Relaxed structures from a DFT study of N on Se's site at the Zn core of the 30° Shockley partial in ZnSe (F-43m)

They can include metastable forms and reference structures, such as a clean host or a free molecule. Learned potentials proposed many of the starting structures, and made any amorphous part.

The defect in the perfect supercell (NSe287Zn288, charge -1), relaxed in r2SCAN:
576
Lattice="20.8208 -19.63 0 20.8208 19.63 0 0 0 16.0279" pbc="T T T"
Se 20.813 -17.184 0.002
Zn 23.125 -16.362 0.002
Se 16.193 -13.915 0.002
Se 23.134 -13.907 0.003
Zn 18.504 -13.094 0.003
Zn 25.448 -13.083 0.002
Se 11.567 -10.638 0.004
Se 18.509 -10.637 0.003
Se 25.455 -10.63 0.002
Zn 13.881 -9.819 0.004
Zn 20.823 -9.816 0.003
Zn 27.772 -9.804 -0.002
Se 13.881 -7.363 0.004
Se 20.825 -7.361 0.004
Se 27.776 -7.355 0
Zn 9.251 -6.546 0.004
Zn 16.195 -6.543 0.004
Zn 23.143 -6.543 0.003
Se 9.251 -4.09 0.004
Se 16.196 -4.088 0.004
Se 23.147 -4.089 0.004
Zn 4.612 -3.275 0.003
Zn 11.564 -3.27 0.004
Zn 18.513 -3.269 0.004
Zn 25.47 -3.277 0.002
Se 4.621 -0.819 0.003
Se 11.565 -0.816 0.004
Se 18.508 -0.815 0.004
Se 25.456 -0.821 0.002
Se 39.307 -0.828 -0.001
Zn 6.933 0.002 0.003
Zn 13.879 0.007 0.004
Zn 20.826 0 0.004
Zn 41.616 -0.011 0
Se 27.765 2.446 0.002
Se 34.699 2.436 0
Se 6.939 2.456 0.003
Se 13.879 2.46 0.003
Se 20.821 2.455 0.004
Zn 9.252 3.283 0.002
Zn 16.191 3.286 0.003
Zn 23.138 3.269 0.003
Zn 30.086 3.251 0.002
Zn 37.007 3.254 -0.001
Se 9.256 5.735 0.002
Se 16.189 5.738 0.001
Se 23.134 5.724 0.004
Se 30.077 5.712 0.004
Zn 25.45 6.539 0.004
Zn 32.389 6.533 0.003
Zn 11.567 6.571 0
Zn 18.504 6.553 0.002
Se 11.568 9.02 -0.001
Se 18.501 9.003 0.001
Se 25.447 8.994 0.004
Zn 20.813 9.819 0.003
Zn 27.761 9.808 0.004
Se 20.812 12.27 0.001
Se 27.759 12.265 0.004
Zn 16.153 13.115 0.006
Zn 23.122 13.085 0.002
Se 23.12 15.539 0.001
Se 33.523 -4.075 1.907
Zn 19.657 -16.365 2.006
Se 19.664 -13.907 2.007
Se 26.604 -13.904 2.006
Zn 15.036 -13.097 2.005
Zn 21.977 -13.087 2.006
Se 15.038 -10.638 2.006
Se 21.982 -10.632 2.006
Se 28.921 -10.629 2.006
Zn 17.351 -9.818 2.006
Zn 24.298 -9.811 2.005
Zn 31.234 -9.792 2.002
Se 10.41 -7.364 2.008
Se 17.353 -7.362 2.007
Se 24.301 -7.358 2.005
Se 31.238 -7.35 1.995
Zn 12.723 -6.545 2.007
Zn 19.669 -6.542 2.007
Zn 26.622 -6.538 2
Zn 33.564 -6.514 1.98
Se 5.776 -4.092 2.006
Se 12.723 -4.089 2.008
Se 19.671 -4.087 2.008
Se 26.649 -4.086 1.994
Zn 8.089 -3.273 2.007
Zn 15.038 -3.269 2.008
Zn 21.99 -3.273 2.007
Zn 28.993 -3.287 1.954
Zn 35.836 -3.302 1.979
Se 1.144 -0.822 2.003
Se 8.093 -0.818 2.007
Se 15.037 -0.814 2.007
Se 21.983 -0.818 2.007
Se 28.935 -0.831 1.995
Se 35.849 -0.83 1.995
Zn 31.271 -0.067 1.955
Zn 3.457 -0.004 2.005
Zn 10.406 0.005 2.006
Zn 17.351 0.006 2.008
Zn 24.302 -0.005 2.005
Zn 38.15 -0.013 2.002
Se 31.242 2.41 1.994
Se 38.168 2.448 2.006
Se 3.465 2.451 2.006
Se 10.408 2.458 2.006
Se 17.348 2.461 2.007
Se 24.294 2.451 2.007
Zn 5.778 3.273 2.006
Zn 12.721 3.285 2.005
Zn 19.665 3.276 2.007
Zn 26.613 3.262 2.005
Zn 33.545 3.252 2
Se 12.721 5.737 2.003
Se 19.661 5.729 2.006
Se 26.606 5.719 2.008
Se 33.545 5.713 2.005
Zn 21.976 6.544 2.007
Zn 28.923 6.531 2.007
Zn 8.097 6.552 2.006
Zn 15.028 6.578 1.998
Se 15.018 9.031 1.983
Se 21.974 8.998 2.007
Se 28.918 8.989 2.008
Zn 17.336 9.83 2.001
Zn 24.287 9.813 2.007
Zn 31.231 9.809 2.007
Se 17.336 12.278 1.997
Se 24.286 12.268 2.006
Zn 19.644 13.093 2.001
Zn 26.599 13.083 2.007
Se 19.625 15.545 1.984
Zn 21.942 16.353 1.998
Se 20.818 -17.178 4.01
Zn 23.129 -16.36 4.01
Se 16.195 -13.907 4.01
Se 23.134 -13.906 4.01
Zn 18.507 -13.089 4.01
Zn 25.448 -13.085 4.01
Se 11.568 -10.64 4.01
Se 18.51 -10.633 4.01
Se 25.45 -10.632 4.01
Zn 13.881 -9.82 4.01
Zn 20.825 -9.814 4.01
Zn 27.766 -9.811 4.008
Se 13.882 -7.363 4.011
Se 20.827 -7.359 4.01
Se 27.768 -7.36 4.008
Zn 9.25 -6.547 4.011
Zn 16.196 -6.543 4.011
Zn 23.145 -6.542 4.008
Zn 30.09 -6.544 3.997
Se 9.249 -4.091 4.011
Se 16.198 -4.087 4.011
Se 23.156 -4.088 4.007
Se 30.089 -4.093 4
Se 36.999 -4.087 4.002
Zn 4.609 -3.276 4.008
Zn 11.563 -3.271 4.011
Zn 18.514 -3.268 4.012
Zn 25.483 -3.278 3.997
Zn 32.413 -3.29 3.952
Se 4.619 -0.82 4.009
Se 11.564 -0.816 4.01
Se 18.509 -0.813 4.012
Se 25.461 -0.823 4.007
Se 32.396 -0.832 4
Se 39.321 -0.82 4.008
Zn 6.932 -0.001 4.01
Zn 13.878 0.006 4.01
Zn 20.827 0.001 4.011
Zn 27.784 -0.017 4
Zn 34.707 -0.015 3.997
Zn 41.63 -0.005 4.009
Se 27.77 2.442 4.007
Se 34.702 2.446 4.008
Se 6.937 2.453 4.01
Se 13.877 2.46 4.009
Se 20.822 2.455 4.011
Zn 30.092 3.24 3.997
Zn 9.25 3.276 4.01
Zn 16.189 3.288 4.008
Zn 23.139 3.269 4.012
Zn 37.012 3.264 4.008
Se 9.252 5.727 4.01
Se 16.184 5.741 4.003
Se 23.134 5.724 4.012
Se 30.08 5.704 4.007
Zn 25.45 6.538 4.011
Zn 32.39 6.532 4.008
Zn 11.565 6.555 4.009
Zn 18.501 6.553 4.009
Se 11.565 9.003 4.007
Se 18.497 9.004 4.006
Se 25.446 8.994 4.012
Zn 13.877 9.833 4.003
Zn 20.811 9.82 4.008
Zn 27.761 9.807 4.012
Se 13.871 12.281 4.002
Se 20.81 12.273 4.006
Se 27.758 12.263 4.011
Zn 16.183 13.093 4.005
Zn 23.122 13.087 4.009
Se 23.115 15.541 4.003
Zn 18.488 16.354 4.003
Zn 19.659 -16.362 6.014
Se 19.664 -13.906 6.014
Se 26.603 -13.905 6.014
Zn 15.038 -13.092 6.014
Zn 21.977 -13.087 6.014
Se 15.039 -10.635 6.014
Se 21.979 -10.632 6.014
Se 28.918 -10.631 6.014
Zn 17.353 -9.816 6.014
Zn 24.295 -9.813 6.014
Zn 31.235 -9.807 6.013
Se 10.41 -7.366 6.014
Se 17.355 -7.36 6.014
Se 24.297 -7.36 6.014
Se 31.232 -7.359 6.012
Zn 12.723 -6.545 6.014
Zn 19.671 -6.541 6.014
Zn 26.617 -6.544 6.013
Zn 33.546 -6.531 6.012
Se 5.771 -4.092 6.014
Se 12.723 -4.089 6.014
Se 19.677 -4.086 6.014
Se 26.622 -4.091 6.013
Se 33.532 -4.082 6.013
Zn 8.086 -3.274 6.014
Zn 15.038 -3.269 6.014
Zn 22 -3.273 6.014
Zn 28.946 -3.282 6.012
Zn 35.846 -3.279 6.012
Se 1.149 -0.82 6.014
Se 8.091 -0.819 6.014
Se 15.036 -0.814 6.014
Se 21.987 -0.818 6.014
Se 28.929 -0.826 6.013
Se 35.855 -0.821 6.013
Zn 3.461 -0.003 6.014
Zn 10.405 0.002 6.014
Zn 17.35 0.01 6.014
Zn 24.308 -0.008 6.013
Zn 31.25 -0.024 6.013
Zn 38.164 -0.008 6.013
Se 24.298 2.448 6.013
Se 31.239 2.437 6.013
Se 3.467 2.452 6.014
Se 10.407 2.455 6.014
Se 17.345 2.465 6.014
Se 38.169 2.451 6.014
Zn 5.78 3.272 6.014
Zn 12.72 3.28 6.014
Zn 19.663 3.277 6.014
Zn 26.618 3.259 6.013
Zn 33.55 3.259 6.013
Se 12.72 5.731 6.014
Se 19.658 5.731 6.013
Se 26.608 5.716 6.013
Se 33.546 5.718 6.014
Zn 8.097 6.548 6.014
Zn 21.974 6.546 6.013
Zn 28.927 6.523 6.014
Zn 15.033 6.558 6.014
Se 15.029 9.008 6.013
Se 21.97 9 6.013
Se 28.92 8.983 6.014
Zn 17.342 9.823 6.013
Zn 24.284 9.814 6.014
Zn 31.231 9.807 6.014
Se 17.342 12.273 6.013
Se 24.283 12.269 6.014
Zn 19.652 13.089 6.013
Zn 26.597 13.083 6.014
Se 19.65 15.542 6.013
Zn 21.961 16.355 6.014
Se 20.818 -17.178 8.018
Zn 23.129 -16.36 8.018
Se 16.195 -13.907 8.018
Se 23.134 -13.906 8.018
Zn 18.507 -13.089 8.019
Zn 25.447 -13.085 8.018
Se 11.568 -10.64 8.018
Se 18.51 -10.633 8.018
Se 25.449 -10.633 8.018
Zn 13.881 -9.82 8.018
Zn 20.825 -9.814 8.019
Zn 27.766 -9.811 8.019
Se 13.882 -7.363 8.018
Se 20.827 -7.359 8.018
Se 27.767 -7.361 8.019
Zn 9.25 -6.547 8.017
Zn 16.196 -6.543 8.018
Zn 23.145 -6.542 8.019
Zn 30.089 -6.545 8.027
Se 9.249 -4.091 8.017
Se 16.198 -4.087 8.017
Se 23.156 -4.088 8.021
Se 30.089 -4.094 8.025
Se 36.999 -4.087 8.022
Zn 4.609 -3.276 8.02
Zn 11.563 -3.271 8.018
Zn 18.514 -3.269 8.016
Zn 25.483 -3.278 8.029
Se 4.619 -0.82 8.019
Se 11.564 -0.816 8.018
Se 18.509 -0.813 8.016
Se 25.461 -0.823 8.02
Se 32.396 -0.832 8.025
Se 39.321 -0.82 8.019
Zn 6.932 -0.001 8.019
Zn 13.878 0.006 8.018
Zn 20.827 0.001 8.016
Zn 27.784 -0.017 8.025
Zn 34.707 -0.014 8.027
Zn 41.629 -0.005 8.019
Se 27.77 2.442 8.02
Se 34.702 2.447 8.019
Se 6.937 2.453 8.019
Se 13.877 2.46 8.019
Se 20.821 2.455 8.016
Zn 30.092 3.24 8.029
Zn 9.25 3.276 8.018
Zn 16.189 3.288 8.02
Zn 23.139 3.269 8.015
Zn 37.012 3.264 8.019
Se 9.252 5.727 8.018
Se 16.184 5.741 8.024
Se 23.134 5.724 8.015
Se 30.08 5.704 8.021
Zn 25.45 6.538 8.016
Zn 32.39 6.532 8.019
Zn 11.565 6.555 8.019
Zn 18.501 6.552 8.019
Se 11.565 9.003 8.019
Se 18.498 9.004 8.021
Se 25.446 8.994 8.016
Zn 13.877 9.833 8.023
Zn 20.811 9.82 8.019
Zn 27.761 9.807 8.015
Se 13.871 12.281 8.022
Se 20.81 12.273 8.021
Se 27.758 12.263 8.016
Zn 16.184 13.092 8.02
Zn 23.122 13.087 8.019
Se 23.115 15.541 8.024
Zn 18.488 16.354 8.023
Zn 32.412 -3.29 8.073
Zn 19.657 -16.364 10.022
Se 19.664 -13.907 10.022
Se 26.604 -13.904 10.022
Zn 15.036 -13.097 10.024
Zn 21.977 -13.087 10.022
Se 15.038 -10.638 10.022
Se 21.982 -10.632 10.022
Se 28.92 -10.629 10.022
Zn 17.351 -9.818 10.022
Zn 24.298 -9.812 10.024
Zn 31.234 -9.792 10.024
Se 10.41 -7.364 10.021
Se 17.353 -7.362 10.021
Se 24.301 -7.358 10.022
Se 31.237 -7.35 10.03
Zn 12.723 -6.545 10.021
Zn 19.669 -6.542 10.021
Zn 26.621 -6.538 10.027
Zn 33.563 -6.515 10.044
Se 5.776 -4.092 10.021
Se 12.723 -4.089 10.021
Se 19.671 -4.087 10.02
Se 26.648 -4.087 10.033
Zn 8.089 -3.273 10.021
Zn 15.039 -3.269 10.021
Zn 21.99 -3.273 10.02
Zn 35.837 -3.3 10.044
Se 1.144 -0.822 10.024
Se 8.093 -0.818 10.022
Se 15.037 -0.814 10.021
Se 21.983 -0.818 10.02
Se 28.934 -0.83 10.031
Se 35.849 -0.829 10.03
Zn 3.456 -0.005 10.023
Zn 10.406 0.005 10.022
Zn 17.352 0.006 10.02
Zn 24.302 -0.005 10.021
Zn 38.15 -0.012 10.024
Se 31.243 2.41 10.033
Se 38.168 2.448 10.022
Se 3.465 2.451 10.023
Se 10.409 2.458 10.023
Se 17.348 2.46 10.021
Se 24.294 2.451 10.02
Zn 5.778 3.273 10.022
Zn 12.721 3.285 10.023
Zn 19.665 3.276 10.02
Zn 26.612 3.262 10.021
Zn 33.545 3.253 10.027
Se 12.721 5.737 10.024
Se 19.661 5.729 10.021
Se 26.606 5.72 10.02
Se 33.545 5.714 10.022
Zn 21.976 6.544 10.02
Zn 28.923 6.531 10.02
Zn 8.097 6.552 10.022
Zn 15.029 6.578 10.03
Se 15.018 9.031 10.043
Se 21.974 8.998 10.02
Se 28.918 8.989 10.02
Zn 17.337 9.83 10.026
Zn 24.287 9.813 10.02
Zn 31.231 9.809 10.021
Se 17.336 12.278 10.028
Se 24.286 12.268 10.021
Zn 19.644 13.093 10.026
Zn 26.599 13.083 10.021
Se 19.625 15.545 10.043
Zn 21.941 16.353 10.03
Se 33.523 -4.076 10.116
Zn 28.992 -3.287 10.07
Zn 31.27 -0.066 10.07
Se 20.813 -17.184 12.026
Zn 23.124 -16.362 12.026
Se 16.193 -13.915 12.026
Se 23.134 -13.907 12.026
Zn 18.504 -13.094 12.026
Zn 25.448 -13.083 12.026
Se 11.567 -10.638 12.024
Se 18.508 -10.637 12.025
Se 25.455 -10.63 12.026
Zn 13.881 -9.819 12.025
Zn 20.823 -9.816 12.025
Zn 27.773 -9.803 12.029
Se 13.881 -7.363 12.025
Se 20.825 -7.361 12.025
Se 27.776 -7.355 12.027
Zn 9.251 -6.546 12.024
Zn 16.195 -6.543 12.025
Zn 23.142 -6.543 12.025
Se 9.251 -4.091 12.025
Se 16.196 -4.088 12.024
Se 23.146 -4.089 12.024
Zn 4.612 -3.275 12.025
Zn 11.565 -3.27 12.024
Zn 18.513 -3.269 12.024
Zn 25.47 -3.277 12.025
Se 4.621 -0.819 12.025
Se 11.565 -0.816 12.025
Se 18.508 -0.815 12.024
Se 25.455 -0.821 12.024
Se 39.307 -0.828 12.028
Zn 6.933 0.002 12.025
Zn 13.879 0.007 12.024
Zn 20.826 0 12.024
Zn 27.779 -0.014 12.034
Zn 41.615 -0.011 12.027
Se 27.765 2.446 12.024
Se 34.699 2.436 12.027
Se 6.939 2.456 12.025
Se 13.879 2.46 12.025
Se 20.821 2.455 12.024
Zn 9.252 3.283 12.026
Zn 16.191 3.286 12.024
Zn 23.138 3.269 12.024
Zn 30.086 3.251 12.025
Zn 37.007 3.254 12.029
Se 9.256 5.735 12.026
Se 16.189 5.738 12.026
Se 23.134 5.724 12.023
Se 30.077 5.712 12.024
Zn 25.45 6.539 12.023
Zn 32.389 6.533 12.025
Zn 11.567 6.571 12.027
Zn 18.504 6.553 12.025
Se 11.568 9.02 12.028
Se 18.502 9.003 12.025
Se 25.447 8.994 12.024
Zn 20.813 9.819 12.024
Zn 27.761 9.808 12.024
Se 20.812 12.27 12.025
Se 27.759 12.265 12.024
Zn 16.154 13.114 12.021
Zn 23.123 13.085 12.025
Se 23.12 15.539 12.026
Zn 30.093 -6.518 12.052
Se 30.179 -4.078 12.061
Se 36.924 -4.077 12.089
Se 32.412 -0.922 12.061
Zn 34.683 -0.027 12.052
Zn 13.862 9.902 12.051
Se 13.837 12.349 12.089
Zn 18.418 16.345 12.051
Zn 32.622 -3.437 12.418
Zn 19.639 -16.382 14.028
Se 19.658 -13.92 14.028
Se 26.613 -13.895 14.028
Zn 15.036 -13.095 14.028
Zn 21.97 -13.094 14.028
Se 15.038 -10.637 14.028
Se 21.978 -10.638 14.028
Se 28.947 -10.603 14.028
Zn 17.351 -9.818 14.028
Zn 24.294 -9.815 14.028
Zn 31.264 -9.729 14.027
Se 10.41 -7.364 14.028
Se 17.353 -7.362 14.028
Se 24.296 -7.362 14.028
Se 31.31 -7.283 14.026
Zn 12.723 -6.545 14.028
Zn 19.668 -6.543 14.028
Zn 26.617 -6.541 14.028
Zn 33.543 -6.048 14.025
Se 5.777 -4.092 14.028
Se 12.723 -4.089 14.028
Se 19.67 -4.088 14.028
Se 26.622 -4.09 14.027
N 33.542 -4.089 14.022
Zn 35.391 -3.437 14.026
Zn 8.09 -3.272 14.028
Zn 15.038 -3.269 14.028
Zn 21.99 -3.273 14.028
Zn 28.957 -3.301 14.026
Se 35.81 -0.92 14.026
Se 1.146 -0.821 14.028
Se 8.094 -0.817 14.028
Se 15.037 -0.815 14.028
Se 21.981 -0.818 14.028
Se 28.934 -0.831 14.027
Zn 38.101 -0.062 14.027
Zn 3.458 -0.001 14.028
Zn 10.407 0.005 14.028
Zn 17.351 0.006 14.028
Zn 24.3 -0.005 14.028
Zn 31.27 -0.029 14.026
Se 31.236 2.435 14.027
Se 38.153 2.414 14.028
Se 3.469 2.454 14.028
Se 10.409 2.459 14.028
Se 17.348 2.46 14.028
Se 24.294 2.451 14.027
Zn 5.782 3.281 14.028
Zn 12.722 3.285 14.028
Zn 19.665 3.275 14.028
Zn 26.612 3.264 14.028
Zn 33.545 3.256 14.028
Se 12.722 5.737 14.027
Se 19.662 5.728 14.027
Se 26.605 5.721 14.028
Se 33.545 5.718 14.028
Zn 21.977 6.545 14.027
Zn 28.923 6.531 14.028
Zn 8.107 6.574 14.028
Zn 15.031 6.572 14.027
Se 15.029 9.021 14.027
Se 21.974 8.998 14.027
Se 28.919 8.989 14.028
Zn 17.341 9.839 14.027
Zn 24.287 9.813 14.028
Zn 31.231 9.809 14.028
Se 17.332 12.281 14.027
Se 24.287 12.267 14.028
Zn 19.638 13.086 14.027
Zn 26.599 13.083 14.028
Se 19.638 15.539 14.027
Zn 21.949 16.354 14.027
Zn 32.623 -3.439 15.627
Zn 30.094 -6.518 16
Se 30.179 -4.079 15.991
Se 36.924 -4.076 15.962
Se 32.412 -0.922 15.991
Zn 27.78 -0.014 16.019
Zn 34.683 -0.028 16
Zn 13.862 9.902 16.004
Se 13.837 12.349 15.962
Zn 18.419 16.345 16.004
